We ran DFT (r2SCAN) on Hg3Zn3Se4Te2 in Cm, No. 8 and found that its ΔH_f is -0.44 eV per atom.
We ran SevenNet-0 (machine-learned potential) on FePt3Ni4 in Immm, No. 71 and found that its ΔH_f is -0.07 eV per atom.
We ran rev-vdW-DF2 on TlCdFBr2 in P2_1/m, No. 11 and found that its ΔH_f is -1.39 eV per atom.
When Fe2NiTe2 in Ibam is calculated with DFT-LDA (remark: doubtful: it includes the strain energy of another functional's geometry), the ΔH_f is 0.12 eV per atom.
We ran hybrid DFT (HSE06) on Y3NiZn2Al3 in P-62m, No. 189 (remark: doubtful: it includes the strain energy of another functional's geometry) and found that its ΔH_f is -0.59 eV per atom.
We ran hybrid DFT (HSE06) on CsCuZnSe2 in Cmme, No. 67 and found that its ΔH_f is -0.88 eV per atom.
We ran hybrid DFT (HSE06) on FeCo3Ga2 in P4/mmm, No. 123 (remark: doubtful: it includes the strain energy of another functional's geometry) and found that its ΔH_f is -0.26 eV per atom.
We ran DFT (r2SCAN) on Ga2AlP3 in C222, No. 21 and found that its ΔH_f is -0.59 eV per atom.
When Sr2Au4InSi3 in P-4m2, No. 115 is calculated with r²SCAN-L, the ΔH_f is -0.43 eV per atom.
We ran r²SCAN+rVV10 on Pd8GaGe2 in Immm, No. 71 and found that its ΔH_f is -0.48 eV per atom.
When B4P2AsSb in R3m is calculated with hybrid DFT (HSE06) (remark: doubtful: it includes the strain energy of another functional's geometry), the ΔH_f is -0.08 eV per atom.
When Hf3Cu2Al7 in R-3m, No. 166 is calculated with DFT (PBEsol), the ΔH_f is -0.35 eV per atom.
We ran hybrid DFT (HSE06) on ordered SnPtS0.5Se3.5 in Cm, No. 8 (remark: doubtful: it includes the strain energy of another functional's geometry) and found that its ΔH_f is -0.45 eV per atom.
When KGeF2Cl in P2_1/m, No. 11 is calculated with DFT (PBEsol), the ΔH_f is -2.09 eV per atom.
When ordered Hf0.5Ti0.5Br3 in P-31m, No. 162 is calculated with SCAN (remark: doubtful: it includes the strain energy of another functional's geometry), the ΔH_f is -1.62 eV per atom.
When Ti3Pt2PdZn2Al in Amm2, No. 38 is calculated with hybrid DFT (HSE06) (remark: doubtful: it includes the strain energy of another functional's geometry), the ΔH_f is -0.79 eV per atom.